Relaxed structures from a DFT study of a neutral Si atom on C's site in clean diamond(001)-2×1

They can include metastable forms and reference structures, such as a clean host or a free molecule. Learned potentials proposed many of the starting structures, and made any amorphous part.

A slab (C223H16Si), relaxed in r2SCAN+rVV10 with the first 48 atoms held:
240
Lattice="10.0618 0 0 0 10.0618 0 0 0 25" pbc="T T F"
H 1.184 0 6
H 3.847 0 6
H 6.215 0 6
H 8.878 0 6
H 1.184 2.515 6
H 3.847 2.515 6
H 6.215 2.515 6
H 8.878 2.515 6
H 1.184 5.031 6
H 3.847 5.031 6
H 6.215 5.031 6
H 8.878 5.031 6
H 1.184 7.546 6
H 3.847 7.546 6
H 6.215 7.546 6
H 8.878 7.546 6
C 0.8 0 7.01
C 4.231 0 7.01
C 5.831 0 7.01
C 9.262 0 7.01
C 0.8 2.515 7.01
C 4.231 2.515 7.01
C 5.831 2.515 7.01
C 9.262 2.515 7.01
C 0.8 5.031 7.01
C 4.231 5.031 7.01
C 5.831 5.031 7.01
C 9.262 5.031 7.01
C 0.8 7.546 7.01
C 4.231 7.546 7.01
C 5.831 7.546 7.01
C 9.262 7.546 7.01
C 1.258 1.258 7.785
C 3.773 1.258 7.785
C 6.289 1.258 7.785
C 8.804 1.258 7.785
C 1.258 3.773 7.785
C 3.773 3.773 7.785
C 6.289 3.773 7.785
C 8.804 3.773 7.785
C 1.258 6.289 7.785
C 3.773 6.289 7.785
C 6.289 6.289 7.785
C 8.804 6.289 7.785
C 1.258 8.804 7.785
C 3.773 8.804 7.785
C 6.289 8.804 7.785
C 8.804 8.804 7.785
C 2.515 1.258 8.624
C 7.546 1.258 8.624
C 2.515 3.773 8.624
C 7.546 3.773 8.624
C 2.515 6.289 8.624
C 7.546 6.289 8.624
C 2.515 8.804 8.624
C 7.546 8.804 8.624
C 0 1.258 8.781
C 5.031 1.258 8.782
C 0 3.773 8.781
C 5.031 3.773 8.782
C 0 6.288 8.781
C 5.031 6.289 8.781
C 0 8.804 8.781
C 5.031 8.804 8.781
C 2.515 0 9.547
C 7.546 0 9.547
C 2.516 2.515 9.547
C 7.546 2.515 9.547
C 2.515 5.03 9.547
C 7.546 5.03 9.547
C 2.515 7.546 9.546
C 7.547 7.546 9.546
C 0 0.001 9.633
C 5.031 0 9.633
C 0 2.515 9.633
C 5.031 2.515 9.634
C 0 5.03 9.633
C 5.031 5.031 9.633
C 0 7.546 9.631
C 5.031 7.546 9.632
C 1.268 0 10.481
C 3.762 0 10.481
C 6.3 0 10.481
C 8.793 0 10.481
C 1.268 2.515 10.482
C 3.762 2.515 10.482
C 6.299 2.515 10.482
C 8.793 2.515 10.482
C 1.268 5.03 10.481
C 3.762 5.031 10.481
C 6.3 5.031 10.481
C 8.793 5.03 10.481
C 1.267 7.546 10.479
C 3.762 7.546 10.48
C 6.3 7.546 10.48
C 8.794 7.546 10.479
C 1.27 1.258 11.371
C 3.761 1.258 11.372
C 6.301 1.258 11.372
C 8.792 1.258 11.371
C 1.27 3.772 11.371
C 3.761 3.773 11.372
C 6.301 3.773 11.372
C 8.792 3.773 11.371
C 1.269 6.289 11.368
C 3.76 6.289 11.369
C 6.301 6.289 11.369
C 8.793 6.289 11.368
C 1.269 8.804 11.368
C 3.76 8.804 11.369
C 6.301 8.804 11.369
C 8.793 8.804 11.368
C 0 1.258 12.262
C 2.516 1.258 12.262
C 5.031 1.258 12.263
C 7.546 1.258 12.262
C 0 3.773 12.262
C 2.516 3.773 12.262
C 5.031 3.773 12.263
C 7.546 3.773 12.262
C 0 6.289 12.259
C 2.513 6.29 12.256
C 5.031 6.289 12.259
C 7.549 6.29 12.256
C 0 8.804 12.259
C 2.513 8.803 12.256
C 5.031 8.804 12.259
C 7.549 8.803 12.256
C 2.518 2.515 13.148
C 7.544 2.515 13.148
C 2.512 5.035 13.139
C 7.55 5.035 13.139
C 2.513 7.546 13.139
C 7.548 7.546 13.139
C 2.512 10.057 13.139
C 7.55 10.057 13.139
C 0 0.001 13.157
C 0 2.515 13.159
C 5.031 2.515 13.162
C 0 5.03 13.157
C 5.031 5.032 13.155
C 0 7.546 13.154
C 5.031 7.546 13.154
C 5.031 10.06 13.155
C 1.28 2.515 14.044
C 3.756 2.515 14.049
C 6.305 2.515 14.049
C 8.782 2.515 14.044
C 1.279 5.032 14.04
C 3.743 5.038 14.034
C 6.319 5.038 14.033
C 8.783 5.032 14.04
C 1.277 7.546 14.038
C 3.75 7.546 14.035
C 6.312 7.546 14.035
C 8.784 7.546 14.038
C 1.279 10.061 14.04
C 3.743 10.055 14.033
C 6.319 10.055 14.034
C 8.783 10.061 14.04
C 3.748 1.243 14.928
C 6.314 1.243 14.928
C 1.279 1.258 14.932
C 8.783 1.258 14.932
C 1.279 3.773 14.932
C 3.748 3.788 14.928
C 6.314 3.788 14.928
C 8.783 3.773 14.932
C 1.278 6.29 14.928
C 3.75 6.295 14.927
C 6.312 6.295 14.927
C 8.784 6.29 14.928
C 1.278 8.803 14.928
C 3.75 8.798 14.927
C 6.312 8.798 14.927
C 8.784 8.803 14.928
C 5.031 1.148 15.715
C 0 1.256 15.745
C 0 3.775 15.745
C 5.031 3.883 15.715
C 0 6.29 15.746
C 5.031 6.313 15.749
C 0 8.803 15.747
C 5.031 8.779 15.749
C 2.513 1.254 15.914
C 7.549 1.254 15.914
C 2.513 3.777 15.914
C 7.549 3.777 15.914
C 2.514 6.292 15.897
C 7.548 6.292 15.897
C 2.514 8.801 15.897
C 7.548 8.801 15.897
C 0 2.515 16.578
C 0 5.033 16.584
C 5.031 5.079 16.575
C 0 7.546 16.585
C 5.031 7.546 16.583
C 5.031 10.014 16.575
C 0 10.06 16.584
Si 5.031 2.515 16.824
C 2.516 5.036 16.839
C 7.546 5.036 16.839
C 2.515 7.546 16.842
C 7.547 7.546 16.842
C 2.516 10.057 16.839
C 7.546 10.057 16.839
C 2.467 2.515 16.888
C 7.594 2.515 16.888
C 3.866 0.002 17.626
C 6.195 0.001 17.626
C 1.132 2.515 17.625
C 8.93 2.515 17.625
C 1.17 5.034 17.644
C 3.866 5.029 17.626
C 6.196 5.029 17.626
C 8.892 5.034 17.644
C 1.169 7.546 17.644
C 3.863 7.546 17.642
C 6.199 7.546 17.642
C 8.893 7.546 17.643
C 1.17 10.059 17.644
C 8.892 10.059 17.645
C 3.616 2.516 17.966
C 6.446 2.515 17.966
C 0.694 1.255 18.323
C 9.367 1.255 18.323
C 0.694 3.776 18.322
C 9.368 3.776 18.322
C 0.699 6.29 18.329
C 4.332 6.288 18.329
C 5.73 6.288 18.329
C 9.362 6.29 18.329
C 0.699 8.803 18.329
C 4.332 8.805 18.329
C 5.729 8.805 18.329
C 9.363 8.803 18.329
C 4.28 1.256 18.365
C 5.782 1.256 18.364
C 4.28 3.775 18.365
C 5.782 3.775 18.365

A slab (C223H16Si), relaxed in r2SCAN+rVV10 with the first 48 atoms held:
240
Lattice="10.0618 0 0 0 10.0618 0 0 0 25" pbc="T T F"
H 1.184 0 6
H 3.847 0 6
H 6.215 0 6
H 8.878 0 6
H 1.184 2.515 6
H 3.847 2.515 6
H 6.215 2.515 6
H 8.878 2.515 6
H 1.184 5.031 6
H 3.847 5.031 6
H 6.215 5.031 6
H 8.878 5.031 6
H 1.184 7.546 6
H 3.847 7.546 6
H 6.215 7.546 6
H 8.878 7.546 6
C 0.8 0 7.01
C 4.231 0 7.01
C 5.831 0 7.01
C 9.262 0 7.01
C 0.8 2.515 7.01
C 4.231 2.515 7.01
C 5.831 2.515 7.01
C 9.262 2.515 7.01
C 0.8 5.031 7.01
C 4.231 5.031 7.01
C 5.831 5.031 7.01
C 9.262 5.031 7.01
C 0.8 7.546 7.01
C 4.231 7.546 7.01
C 5.831 7.546 7.01
C 9.262 7.546 7.01
C 1.258 1.258 7.785
C 3.773 1.258 7.785
C 6.289 1.258 7.785
C 8.804 1.258 7.785
C 1.258 3.773 7.785
C 3.773 3.773 7.785
C 6.289 3.773 7.785
C 8.804 3.773 7.785
C 1.258 6.289 7.785
C 3.773 6.289 7.785
C 6.289 6.289 7.785
C 8.804 6.289 7.785
C 1.258 8.804 7.785
C 3.773 8.804 7.785
C 6.289 8.804 7.785
C 8.804 8.804 7.785
C 2.515 1.257 8.624
C 7.546 1.257 8.623
C 2.515 3.773 8.624
C 7.546 3.773 8.623
C 2.515 6.289 8.624
C 7.546 6.289 8.623
C 2.515 8.804 8.624
C 7.546 8.804 8.622
C 0 1.257 8.782
C 5.031 1.257 8.782
C 0 3.773 8.782
C 5.031 3.773 8.782
C 0 6.289 8.782
C 5.031 6.289 8.782
C 0 8.804 8.781
C 5.03 8.804 8.781
C 2.515 -0.001 9.548
C 2.515 2.515 9.547
C 7.546 2.515 9.545
C 2.515 5.031 9.547
C 7.546 5.032 9.545
C 2.515 7.547 9.548
C 7.546 7.549 9.545
C 7.546 10.06 9.545
C 0 -0.001 9.633
C 5.031 -0.001 9.633
C 0 2.515 9.633
C 5.031 2.515 9.633
C 0 5.031 9.633
C 5.031 5.031 9.633
C 0 7.547 9.633
C 5.031 7.547 9.633
C 1.269 2.515 10.482
C 3.762 2.515 10.482
C 6.301 2.514 10.48
C 8.792 2.514 10.48
C 1.269 5.032 10.482
C 3.762 5.032 10.482
C 6.301 5.032 10.48
C 8.792 5.032 10.48
C 1.269 7.547 10.483
C 3.762 7.547 10.483
C 6.301 7.549 10.479
C 8.792 7.549 10.479
C 1.269 10.061 10.483
C 3.762 10.061 10.483
C 6.301 10.06 10.479
C 8.792 10.06 10.479
C 1.269 1.256 11.371
C 3.762 1.256 11.371
C 6.304 1.253 11.366
C 8.789 1.253 11.366
C 1.269 3.773 11.37
C 3.762 3.773 11.37
C 6.303 3.773 11.368
C 8.79 3.773 11.368
C 1.269 6.291 11.371
C 3.762 6.291 11.371
C 6.304 6.294 11.366
C 8.789 6.294 11.366
C 1.271 8.804 11.375
C 3.76 8.804 11.375
C 6.301 8.804 11.372
C 8.792 8.804 11.372
C 2.515 1.257 12.264
C 5.038 1.251 12.253
C 7.546 1.255 12.26
C 10.055 1.251 12.253
C 2.515 3.773 12.262
C 5.035 3.773 12.255
C 7.546 3.773 12.261
C 10.058 3.773 12.255
C 2.515 6.29 12.264
C 5.038 6.295 12.253
C 7.546 6.291 12.26
C 10.055 6.295 12.253
C 0.001 8.804 12.265
C 2.515 8.804 12.269
C 5.03 8.804 12.265
C 7.546 8.804 12.263
C 7.546 0 13.146
C 2.515 2.515 13.144
C 5.042 2.501 13.141
C 7.546 2.513 13.144
C 10.051 2.501 13.141
C 2.515 5.031 13.144
C 5.042 5.046 13.141
C 7.546 5.034 13.144
C 10.051 5.046 13.141
C 7.546 7.546 13.146
C 0 0 13.16
C 2.515 0.001 13.154
C 5.031 0 13.16
C 0 7.547 13.16
C 2.515 7.545 13.154
C 5.031 7.547 13.16
C 6.308 0 14.044
C 8.785 0 14.044
C 1.251 2.504 14.02
C 3.78 2.504 14.02
C 6.313 2.512 14.041
C 8.78 2.512 14.041
C 1.251 5.042 14.02
C 3.78 5.042 14.02
C 6.313 5.034 14.041
C 8.78 5.034 14.041
C 6.308 7.546 14.044
C 8.785 7.546 14.044
C 1.279 0 14.053
C 3.752 0 14.053
C 1.279 7.546 14.053
C 3.752 7.546 14.053
C 1.156 3.773 14.847
C 3.875 3.773 14.847
C 1.274 1.257 14.948
C 3.757 1.257 14.948
C 6.31 1.258 14.934
C 8.782 1.258 14.934
C 6.33 3.773 14.938
C 8.763 3.773 14.938
C 1.274 6.289 14.948
C 3.757 6.289 14.948
C 6.31 6.289 14.934
C 8.782 6.289 14.934
C 1.279 8.804 14.945
C 3.752 8.804 14.945
C 6.308 8.804 14.931
C 8.784 8.804 14.931
C 5.034 1.257 15.764
C 10.058 1.257 15.764
C 5.069 3.773 15.754
C 10.024 3.773 15.754
C 5.034 6.289 15.764
C 10.058 6.289 15.764
C 5.032 8.804 15.758
C 10.06 8.804 15.758
C 2.515 1.226 15.949
C 7.546 1.257 15.899
C 7.546 3.773 15.898
C 2.515 6.32 15.949
C 7.546 6.289 15.899
C 2.515 8.804 15.929
C 7.546 8.804 15.891
Si 2.515 3.773 15.968
C 5.039 2.51 16.61
C 10.054 2.51 16.61
C 5.039 5.037 16.61
C 10.054 5.037 16.61
C 5.038 7.548 16.598
C 10.054 7.548 16.598
C 5.038 10.06 16.598
C 10.054 10.06 16.598
C 7.546 2.516 16.842
C 7.546 5.03 16.842
C 7.546 7.552 16.831
C 7.546 10.057 16.831
C 2.515 7.567 16.871
C 2.515 10.042 16.871
C 2.515 2.376 17.035
C 2.515 5.17 17.035
C 6.22 7.552 17.639
C 8.873 7.552 17.639
C 6.22 10.056 17.639
C 8.873 10.056 17.639
C 1.145 2.481 17.739
C 3.886 2.481 17.739
C 6.215 2.513 17.656
C 8.878 2.513 17.656
C 6.215 5.034 17.656
C 8.878 5.034 17.656
C 1.145 5.065 17.739
C 3.886 5.065 17.739
C 1.147 7.552 17.675
C 3.884 7.552 17.675
C 1.147 10.056 17.675
C 3.884 10.056 17.675
C 5.775 1.243 18.342
C 9.318 1.243 18.342
C 5.753 3.773 18.347
C 9.34 3.773 18.347
C 5.775 6.303 18.342
C 9.318 6.303 18.342
C 0.668 8.804 18.347
C 4.362 8.804 18.347
C 5.76 8.804 18.333
C 9.333 8.804 18.333
C 0.64 1.235 18.383
C 4.391 1.235 18.383
C 0.668 3.773 18.385
C 4.363 3.773 18.385
C 0.639 6.311 18.383
C 4.391 6.311 18.383

A slab (C223H16Si), relaxed in r2SCAN+rVV10 with the first 48 atoms held:
240
Lattice="10.0618 0 0 0 10.0618 0 0 0 25" pbc="T T F"
H 1.184 0 6
H 3.847 0 6
H 6.215 0 6
H 8.878 0 6
H 1.184 2.515 6
H 3.847 2.515 6
H 6.215 2.515 6
H 8.878 2.515 6
H 1.184 5.031 6
H 3.847 5.031 6
H 6.215 5.031 6
H 8.878 5.031 6
H 1.184 7.546 6
H 3.847 7.546 6
H 6.215 7.546 6
H 8.878 7.546 6
C 0.8 0 7.01
C 4.231 0 7.01
C 5.831 0 7.01
C 9.262 0 7.01
C 0.8 2.515 7.01
C 4.231 2.515 7.01
C 5.831 2.515 7.01
C 9.262 2.515 7.01
C 0.8 5.031 7.01
C 4.231 5.031 7.01
C 5.831 5.031 7.01
C 9.262 5.031 7.01
C 0.8 7.546 7.01
C 4.231 7.546 7.01
C 5.831 7.546 7.01
C 9.262 7.546 7.01
C 1.258 1.258 7.785
C 3.773 1.258 7.785
C 6.289 1.258 7.785
C 8.804 1.258 7.785
C 1.258 3.773 7.785
C 3.773 3.773 7.785
C 6.289 3.773 7.785
C 8.804 3.773 7.785
C 1.258 6.289 7.785
C 3.773 6.289 7.785
C 6.289 6.289 7.785
C 8.804 6.289 7.785
C 1.258 8.804 7.785
C 3.773 8.804 7.785
C 6.289 8.804 7.785
C 8.804 8.804 7.785
C 2.516 1.257 8.624
C 7.546 1.257 8.624
C 2.515 3.773 8.624
C 7.546 3.773 8.624
C 2.516 6.289 8.624
C 7.546 6.289 8.624
C 2.516 8.804 8.624
C 7.546 8.804 8.624
C 0 1.257 8.781
C 5.031 1.257 8.782
C 0 3.773 8.781
C 5.031 3.773 8.782
C 0 6.289 8.781
C 5.031 6.289 8.782
C 0 8.804 8.779
C 5.031 8.804 8.782
C 2.515 -0.001 9.547
C 7.546 -0.001 9.547
C 2.515 2.515 9.547
C 7.547 2.515 9.547
C 2.515 5.031 9.547
C 7.547 5.031 9.547
C 2.515 7.547 9.547
C 7.546 7.547 9.547
C 5.031 -0.001 9.634
C 0 2.515 9.632
C 5.031 2.515 9.634
C 0 5.032 9.632
C 5.031 5.031 9.634
C 0 7.549 9.63
C 5.031 7.547 9.634
C 0 10.06 9.63
C 3.763 -0.001 10.482
C 6.299 -0.001 10.482
C 1.267 2.514 10.48
C 3.762 2.515 10.482
C 6.3 2.515 10.482
C 8.795 2.514 10.48
C 1.267 5.032 10.48
C 3.762 5.032 10.482
C 6.3 5.032 10.482
C 8.795 5.032 10.48
C 1.267 7.549 10.479
C 3.763 7.547 10.482
C 6.299 7.547 10.482
C 8.795 7.549 10.479
C 1.267 10.06 10.479
C 8.795 10.06 10.479
C 1.267 1.252 11.366
C 3.76 1.256 11.371
C 6.302 1.256 11.371
C 8.795 1.252 11.366
C 1.268 3.773 11.369
C 3.76 3.773 11.371
C 6.302 3.773 11.371
C 8.794 3.773 11.369
C 1.267 6.294 11.366
C 3.76 6.291 11.371
C 6.302 6.291 11.371
C 8.795 6.294 11.366
C 1.269 8.804 11.371
C 3.761 8.804 11.374
C 6.301 8.804 11.374
C 8.793 8.804 11.371
C 2.507 1.25 12.254
C 7.555 1.25 12.254
C 0 1.254 12.26
C 5.031 1.256 12.264
C 0 3.773 12.262
C 2.511 3.773 12.257
C 5.031 3.773 12.263
C 7.551 3.773 12.257
C 0 6.292 12.26
C 2.507 6.297 12.253
C 5.031 6.29 12.264
C 7.555 6.297 12.253
C 0 8.804 12.263
C 2.514 8.804 12.264
C 5.031 8.804 12.267
C 7.547 8.804 12.264
C 2.501 2.498 13.129
C 7.561 2.498 13.129
C 2.501 5.048 13.128
C 7.561 5.048 13.128
C 2.513 7.549 13.148
C 7.548 7.549 13.148
C 2.513 10.059 13.147
C 7.548 10.059 13.147
C 5.031 0 13.165
C 0 2.512 13.158
C 5.031 2.515 13.158
C 0 5.034 13.158
C 5.031 5.032 13.157
C 0 7.548 13.161
C 5.031 7.547 13.165
C 0 10.061 13.161
C 1.273 2.511 14.043
C 3.722 2.501 14.024
C 6.339 2.501 14.024
C 8.789 2.511 14.043
C 1.273 5.036 14.043
C 3.722 5.046 14.023
C 6.34 5.046 14.023
C 8.789 5.036 14.043
C 1.278 7.548 14.047
C 3.751 7.549 14.05
C 6.311 7.549 14.05
C 8.784 7.548 14.047
C 1.278 10.06 14.047
C 3.751 10.059 14.05
C 6.311 10.059 14.05
C 8.784 10.06 14.047
C 3.6 3.774 14.849
C 6.462 3.774 14.849
C 3.747 1.248 14.945
C 6.315 1.248 14.945
C 1.277 1.254 14.937
C 8.785 1.254 14.937
C 1.257 3.774 14.94
C 8.805 3.774 14.94
C 1.277 6.291 14.937
C 3.747 6.297 14.944
C 6.315 6.297 14.944
C 8.785 6.291 14.937
C 1.278 8.805 14.938
C 3.752 8.805 14.944
C 6.31 8.805 14.944
C 8.784 8.805 14.938
C 5.031 1.199 15.78
C 0 1.255 15.756
C 0 3.774 15.753
Si 5.031 3.774 15.778
C 0 6.291 15.756
C 5.031 6.346 15.777
C 0 8.805 15.757
C 5.031 8.804 15.776
C 2.513 1.252 15.914
C 7.548 1.252 15.914
C 2.474 3.773 15.905
C 7.588 3.773 15.905
C 2.513 6.293 15.913
C 7.549 6.293 15.913
C 2.515 8.804 15.913
C 7.547 8.804 15.913
C 0 -0.001 16.598
C 0 2.513 16.591
C 0 5.033 16.596
C 0 7.547 16.592
C 5.031 7.57 16.607
C 5.031 10.036 16.614
C 5.031 2.342 16.706
C 5.031 5.205 16.709
C 2.509 2.505 16.862
C 7.553 2.505 16.862
C 2.509 5.041 16.863
C 7.552 5.041 16.863
C 2.514 7.55 16.856
C 7.547 7.55 16.856
C 2.514 10.058 16.86
C 7.547 10.058 16.86
C 1.163 2.512 17.65
C 8.899 2.512 17.65
C 3.85 2.474 17.716
C 6.212 2.474 17.716
C 1.165 5.034 17.657
C 8.896 5.034 17.657
C 3.849 5.073 17.719
C 6.213 5.073 17.719
C 1.166 7.548 17.651
C 8.896 7.548 17.651
C 3.862 7.553 17.667
C 6.2 7.553 17.667
C 1.168 10.06 17.659
C 3.86 10.055 17.676
C 6.202 10.055 17.676
C 8.893 10.06 17.659
C 0.698 1.257 18.341
C 9.364 1.257 18.341
C 0.697 3.772 18.336
C 4.344 3.773 18.339
C 5.718 3.773 18.339
C 9.365 3.772 18.336
C 0.698 6.292 18.34
C 9.364 6.292 18.34
C 0.698 8.802 18.341
C 9.364 8.802 18.34
C 4.301 1.218 18.439
C 5.761 1.218 18.439
C 4.3 6.331 18.438
C 5.762 6.331 18.438
C 4.332 8.802 18.351
C 5.73 8.802 18.351

A slab (C223H16Si), relaxed in r2SCAN+rVV10 with the first 48 atoms held:
240
Lattice="10.0618 0 0 0 10.0618 0 0 0 25" pbc="T T F"
H 1.184 0 6
H 3.847 0 6
H 6.215 0 6
H 8.878 0 6
H 1.184 2.515 6
H 3.847 2.515 6
H 6.215 2.515 6
H 8.878 2.515 6
H 1.184 5.031 6
H 3.847 5.031 6
H 6.215 5.031 6
H 8.878 5.031 6
H 1.184 7.546 6
H 3.847 7.546 6
H 6.215 7.546 6
H 8.878 7.546 6
C 0.8 0 7.01
C 4.231 0 7.01
C 5.831 0 7.01
C 9.262 0 7.01
C 0.8 2.515 7.01
C 4.231 2.515 7.01
C 5.831 2.515 7.01
C 9.262 2.515 7.01
C 0.8 5.031 7.01
C 4.231 5.031 7.01
C 5.831 5.031 7.01
C 9.262 5.031 7.01
C 0.8 7.546 7.01
C 4.231 7.546 7.01
C 5.831 7.546 7.01
C 9.262 7.546 7.01
C 1.258 1.258 7.785
C 3.773 1.258 7.785
C 6.289 1.258 7.785
C 8.804 1.258 7.785
C 1.258 3.773 7.785
C 3.773 3.773 7.785
C 6.289 3.773 7.785
C 8.804 3.773 7.785
C 1.258 6.289 7.785
C 3.773 6.289 7.785
C 6.289 6.289 7.785
C 8.804 6.289 7.785
C 1.258 8.804 7.785
C 3.773 8.804 7.785
C 6.289 8.804 7.785
C 8.804 8.804 7.785
C 2.515 1.257 8.624
C 7.547 1.257 8.623
C 2.515 3.774 8.624
C 7.547 3.774 8.623
C 2.515 6.289 8.625
C 7.548 6.29 8.623
C 2.516 8.803 8.625
C 7.548 8.803 8.623
C 5.031 1.257 8.782
C 10.06 1.257 8.781
C 5.031 3.774 8.782
C 10.06 3.774 8.781
C 5.031 6.289 8.782
C 10.059 6.291 8.78
C 5.031 8.803 8.782
C 10.059 8.802 8.78
C 2.514 2.515 9.547
C 7.548 2.515 9.546
C 2.514 5.033 9.547
C 7.549 5.036 9.544
C 7.547 7.546 9.549
C 2.514 10.059 9.547
C 7.549 10.056 9.544
C 5.032 2.515 9.633
C 10.059 2.515 9.631
C 5.032 5.033 9.633
C 10.058 5.037 9.629
C 2.515 7.546 9.551
C 5.031 7.546 9.637
C 10.06 7.546 9.635
C 5.032 10.06 9.633
C 10.058 10.056 9.629
C 1.263 2.515 10.477
C 3.762 2.515 10.482
C 6.305 2.515 10.477
C 8.794 2.515 10.484
C 1.259 5.039 10.474
C 3.763 5.033 10.484
C 6.309 5.038 10.475
C 8.793 5.034 10.482
C 1.267 7.546 10.486
C 3.762 7.546 10.488
C 6.3 7.546 10.486
C 8.793 7.546 10.486
C 1.259 10.054 10.474
C 3.763 10.06 10.484
C 6.309 10.054 10.475
C 8.793 10.058 10.482
C 1.255 1.24 11.354
C 6.316 1.241 11.356
C 3.761 1.256 11.369
C 8.793 1.254 11.374
C 1.255 3.791 11.354
C 3.761 3.774 11.369
C 6.316 3.79 11.356
C 8.793 3.777 11.374
C 1.267 6.291 11.376
C 3.761 6.289 11.379
C 6.303 6.29 11.376
C 8.792 6.29 11.377
C 1.267 8.802 11.376
C 3.761 8.804 11.379
C 6.303 8.802 11.376
C 8.792 8.803 11.377
C 2.485 1.242 12.237
C 5.062 1.244 12.239
C 2.485 3.789 12.237
C 5.062 3.787 12.239
C 7.554 1.253 12.265
C 10.057 1.253 12.266
C 7.554 3.778 12.265
C 10.057 3.778 12.266
C -0.001 6.29 12.27
C 2.513 6.291 12.271
C 5.032 6.29 12.271
C 7.548 6.29 12.27
C -0.001 8.803 12.27
C 2.513 8.802 12.271
C 5.032 8.803 12.271
C 7.548 8.803 12.27
C 2.375 2.515 13.048
C 5.175 2.515 13.071
C 7.572 2.515 13.155
C 10.041 2.515 13.171
C 2.509 5.037 13.158
C 5.036 5.036 13.17
C 7.549 5.033 13.154
C 10.06 5.034 13.168
C 0 7.546 13.169
C 2.514 7.546 13.159
C 5.032 7.546 13.17
C 7.547 7.546 13.156
C 2.509 10.055 13.158
C 5.036 10.057 13.17
C 7.549 10.059 13.154
C 10.06 10.059 13.168
C 1.24 2.515 14.045
C 6.354 2.515 14.041
Si 3.756 2.515 14.066
C 8.787 2.515 14.052
C 1.275 5.035 14.058
C 6.312 5.034 14.055
C 8.784 5.033 14.055
C 3.75 5.073 14.073
C 1.277 7.546 14.058
C 3.753 7.546 14.063
C 6.311 7.546 14.056
C 8.784 7.546 14.055
C 3.75 10.019 14.073
C 1.275 10.058 14.058
C 6.312 10.058 14.055
C 8.784 10.06 14.055
C 6.315 1.253 14.946
C 8.784 1.256 14.946
C 6.315 3.778 14.946
C 8.784 3.775 14.946
C 6.312 6.291 14.948
C 8.783 6.289 14.947
C 6.312 8.802 14.948
C 8.783 8.803 14.947
C 1.273 1.25 14.952
C 1.273 3.781 14.952
C 1.277 6.291 14.952
C 3.754 6.313 14.952
C 1.277 8.802 14.952
C 3.754 8.78 14.952
C 3.739 1.11 15.064
C 3.739 3.921 15.064
C 5.05 1.229 15.803
C 10.06 1.254 15.77
C 5.05 3.802 15.803
C 10.06 3.776 15.77
C 5.037 6.295 15.776
C 10.06 6.29 15.77
C 5.037 8.798 15.776
C 10.06 8.803 15.77
C 7.547 1.255 15.918
C 7.547 3.775 15.918
C 2.511 6.296 15.933
C 7.546 6.29 15.918
C 2.511 8.797 15.933
C 7.546 8.803 15.918
C 2.501 1.221 15.967
C 2.501 3.81 15.967
C 0 2.515 16.607
C 5.037 2.515 16.621
C 5.054 5.046 16.635
C 10.059 5.034 16.611
C 5.035 7.546 16.616
C 10.057 7.546 16.609
C 5.054 10.047 16.635
C 10.059 10.059 16.612
C 2.516 2.515 16.886
C 7.546 2.515 16.86
C 2.498 5.047 16.902
C 7.548 5.033 16.865
C 2.51 7.546 16.876
C 7.544 7.546 16.861
C 2.498 10.046 16.902
C 7.548 10.059 16.865
C 1.164 2.515 17.677
C 3.868 2.515 17.681
C 6.205 2.515 17.672
C 8.89 2.515 17.661
C 1.157 5.042 17.689
C 3.866 5.038 17.689
C 6.211 5.039 17.687
C 8.889 5.033 17.664
C 1.157 7.546 17.677
C 3.865 7.546 17.676
C 6.203 7.546 17.671
C 8.884 7.546 17.662
C 1.157 10.051 17.689
C 3.866 10.055 17.689
C 6.211 10.053 17.687
C 8.888 10.06 17.664
C 9.354 1.258 18.349
C 9.355 3.773 18.348
C 0.687 1.256 18.359
C 4.342 1.255 18.363
C 5.739 1.255 18.362
C 0.687 3.775 18.358
C 4.342 3.776 18.363
C 5.739 3.776 18.362
C 0.679 6.294 18.364
C 4.338 6.294 18.369
C 5.739 6.296 18.368
C 9.347 6.292 18.352
C 0.679 8.799 18.364
C 4.338 8.799 18.369
C 5.739 8.797 18.368
C 9.347 8.801 18.352
